{"formula": "α-cristobalite SiO2(101) with 4.9 single silanols per nm²", "case": "band of the torsion of OH bonded to Si (one mode per cell) at the reacting site before the step O-Hf(OMe)3* → O-HfH(OMe)2* + H2C=O (earlier: Hf(OMe)4 monomer binds at O-H and loses OMe as MeOH), 1.6 nm² cell", "xc": "GGA-PBEsol", "remark": "not checked against measurements", "infrared intensity I_⊥ (per cell, field perpendicular to the surface plane) [km/mol]": 0.2}